DFT results

We ran r2SCAN+rVV10 on In-La co-doped wurtzite AlN with 16.7% In and 16.7% La on the cation sites (zero pressure, one Al32In8La8N48 SQS, single-domain state) (remark: this method missed its lab check) and found that its 33 component of the piezoelectric strain tensor d is 6.6 pm/V, its 31 component of the piezoelectric strain tensor d is -3.3 pm/V, its 15 component of the piezoelectric strain tensor d is -7.4 pm/V and its d33,f (clamped film, along c) is 4.31 pm/V.

When Na-In co-doped wurtzite ZnO with 25% Na and 25% In on the cation sites (zero pressure, one Zn24Na12In12O48 SQS, single-domain state) is calculated with r2SCAN+rVV10 (remark: this method missed its lab check; uncertain, as one strain is very soft; functionals disagree widely), the 33 component of the piezoelectric strain tensor d is 134.5 pm/V.

We ran LDA on Tm-doped polar orthorhombic HfO2 (Pca2₁) with Tm on 6.25% of cation sites and charge-compensating vacancies on 1.56% of O sites (0 GPa, Hf30Tm2O63 quasirandom supercell, single configuration, single domain, 1-axis on the long axis, 3-axis on the polarization vector as defined from cubic fluorite) (remark: not checked against measurements) and found that its 33 component of the piezoelectric strain tensor d is -2.5 pm/V, its 31 component of the piezoelectric strain tensor d is -0.8 pm/V, its 32 component of the piezoelectric strain tensor d is -2.0 pm/V, its 15 component of the piezoelectric strain tensor d is -1.2 pm/V, its 24 component of the piezoelectric strain tensor d is 7.6 pm/V and its d33,f (clamped film, along c) is -3.49 pm/V.

When polar Pca2₁ HfO2 with cation-site fractions of 6.25% Ca and 12.5% Ta (0 GPa, Hf26Ta4Ca2O64 quasirandom supercell, single configuration, single domain, 1-axis on the long axis, 3-axis on the polarization vector as defined from cubic fluorite) is calculated with LDA (remark: not checked against measurements), the 33 component of the piezoelectric strain tensor d is -1.8 pm/V, the 31 component of the piezoelectric strain tensor d is -1.9 pm/V, the 32 component of the piezoelectric strain tensor d is -1.9 pm/V, the 15 component of the piezoelectric strain tensor d is -0.7 pm/V, the 24 component of the piezoelectric strain tensor d is 10.2 pm/V and the d33,f (clamped film, along c) is -3.08 pm/V.

When polar Pca2₁ HfO2 with cation-site fractions of 12.5% La and 6.25% Mo (0 GPa, Hf26La4Mo2O64 quasirandom supercell, single configuration, single domain, 1-axis on the long axis, 3-axis on the polarization vector as defined from cubic fluorite) is calculated with r2SCAN+rVV10 (remark: not checked against measurements; uncertain, as one strain is very soft), the 33 component of the piezoelectric strain tensor d is -3.4 pm/V, the 31 component of the piezoelectric strain tensor d is -7.4 pm/V, the 32 component of the piezoelectric strain tensor d is -0.2 pm/V, the 15 component of the piezoelectric strain tensor d is -4.0 pm/V and the 24 component of the piezoelectric strain tensor d is 8.2 pm/V.

We ran r2SCAN on K-doped polar orthorhombic HfO2 (Pca2₁) with K on 6.25% of cation sites and charge-compensating vacancies on 4.69% of O sites (0 GPa, Hf30K2O61 quasirandom supercell, single configuration, single domain, 1-axis on the long axis, 3-axis on the polarization vector as defined from cubic fluorite) (remark: not checked against measurements; the polar phase is strongly distorted) and found that its 33 component of the piezoelectric strain tensor d is -2.3 pm/V, its 31 component of the piezoelectric strain tensor d is -3.3 pm/V, its 32 component of the piezoelectric strain tensor d is -2.6 pm/V, its 15 component of the piezoelectric strain tensor d is -2.9 pm/V, its 24 component of the piezoelectric strain tensor d is 6.1 pm/V and its d33,f (clamped film, along c) is -3.96 pm/V.

We ran r2SCAN+rVV10 on wz-ZnS with a cation-site Mg concentration of 16.7% (zero pressure, one Zn40Mg8S48 SQS, single-domain state) (remark: not checked against measurements) and found that its 33 component of the piezoelectric strain tensor d is 3.4 pm/V, its 31 component of the piezoelectric strain tensor d is -2.0 pm/V, its 15 component of the piezoelectric strain tensor d is -5.7 pm/V and its d33,f (clamped film, along c) is 2.10 pm/V.

We ran HSE06 on Y/Cl co-substituted polar orthorhombic ZrO2, Y at 3.12% of the cation sublattice and Cl at 1.56% of the anion sublattice (0 GPa, Zr31YO63Cl quasirandom supercell, single configuration, single domain, 1-axis on the long axis, 3-axis on the polarization vector as defined from cubic fluorite) (remark: not checked against measurements) and found that its 33 component of the piezoelectric strain tensor d is -2.0 pm/V, its 31 component of the piezoelectric strain tensor d is -4.8 pm/V, its 32 component of the piezoelectric strain tensor d is -2.6 pm/V, its 15 component of the piezoelectric strain tensor d is -4.7 pm/V, its 24 component of the piezoelectric strain tensor d is 6.8 pm/V and its d33,f (clamped film, along c) is -3.98 pm/V.